At the DFT-PBEsol level, Cr2AlB2 MAB phase shows an electronic density of states near the Fermi level (within about 0.2 eV) of 0.470 states/eV per atom. At the DFT (LDA) level, MnFeCo3Pt3 in Pmmm (remark: doubtful) shows an electronic density of states near the Fermi level (within about 0.2 eV) of 1.489 states/eV per atom. At the DFT-PBEsol level, HfVSe4 in Cmmm (+2% axial strain in the [100] direction) shows an electronic density of states near the Fermi level (within about 0.2 eV) of 0.640 states/eV per atom, a spin polarization around the Fermi energy of 81.65 %, a maximum local spin moment of 1.106 μ_B, a strain energy per atom of 3.098 meV atom⁻¹ and a uniaxial stress (tension positive) of 1.986 GPa. According to PW91, Co4HfZrSi4 in Cmmm (under 5 GPa) has an electronic density of states near the Fermi level (within about 0.2 eV) of 0.512 states/eV per atom. According to DFT-PBE, Zr2CN in R-3m (biaxial ε∥ = +1.5%, (0001) plane) has an electronic density of states near the Fermi level (within about 0.2 eV) of 0.256 states/eV per atom and an average vF of 8.023 10⁵ m/s. At the PBE+D4 level, alpha-AuSe in C2/m (started as C2/m (form 2)) shows an electronic density of states near the Fermi level (within about 0.2 eV) of 0.181 states/eV per atom and an energy relative to the C2/m (form 1) phase of 14.45 meV atom⁻¹. According to DFT (LDA), WSSe in P3m1 has an electronic density of states near the Fermi level (within about 0.2 eV) of 0.374 states/eV per atom, an average vF of 3.736 10⁵ m/s, a Hill-averaged shear modulus GH of 36.23 GPa, a Hill Young's modulus EH of 90.48 GPa, an elastic constant C11 of 203.2 GPa and an elastic constant C12 of 12.09 GPa. According to DFT-PBE, Co2PdNi in Cmmm has an electronic density of states near the Fermi level (within about 0.2 eV) of 1.083 states/eV per atom, an average vF of 3.223 10⁵ m/s, a spin polarization around the Fermi energy of -73.99 % and a maximum local spin moment of 1.789 μ_B.